At the PBEsol on rescaled r²SCAN geometries level, cleavage fracture on a (0001) plane decorated with Ga_Ru substitutional defects in ruthenium metal (Ru) (P6₃/mmc) (gallium sheet concentration 3.95/nm², equivalent to 1 in every 4 primitive planar cells, neutral supercell, split at an interlayer distance of 2.13 Å) (remark: not checked against measurements; may be of another magnetic state) shows an ideal work of separation to form two relaxed surfaces of 5.23 J/m2.